Calculated properties

Compound & Case & Functional & Remark & ¹⁷O quadrupole coupling constant (C_Q) [MHz] & Asymmetry η$_{Q}$ of the quadrupole coupling tensor \\
\hline
reduced-density amorphous InGaZnO$_{4}$ (ρ = 5.53 g cm⁻³) & O atom (bonded to 2 Ga and 1 Zn at 1.87 to 1.94 Å), defect-free, quenched sample 4 & DFT (r2SCAN) & such values missed their lab check; a learned potential made the glass & 5.40 & 0.57 \\